Calculated properties

Co2MnGe [P4/mmm], (111)-oriented surface | r2SCAN | surface energy 1.81 J/m2
La3Pd4Zn4 [Immm], (001)-oriented surface | PBEsol | surface energy 1.15 J/m2
LiHg2AlSe4 [I-4], (101)-oriented surface | r²SCAN+rVV10 (remark: may be polar) | surface energy 0.49 J/m2
Zn4OS3 [P-43m], (221)-oriented surface | r²SCAN+rVV10 | surface energy 0.86 J/m2
Cu2NiTeO6 [I212121], (110)-oriented surface | r²SCAN+U | surface energy 1.09 J/m2
Mn3Ge5Br16 [C2/m], (11-1) surface | r2SCAN | surface energy 0.07 J/m2
alpha-MnMoO4 [C2/m], (001)-oriented surface | r2SCAN | surface energy 0.41 J/m2
ikunolite (Bi4S3) [R-3m], (0001)-oriented surface | rev-vdW-DF2 | surface energy 0.20 J/m2
La5Pb4 [Pnma], (010) surface | r²SCAN+rVV10 | surface energy 0.95 J/m2
pyrite-type PtP2, (201)-oriented surface | r²SCAN+rVV10 (remark: may be polar) | surface energy 2.25 J/m2
Al3O3N [R-3m], (11-20)-oriented surface | r2SCAN | surface energy 2.48 J/m2
UPd2Al3 [P6/mmm], (20-21) surface | r2SCAN | surface energy 1.67 J/m2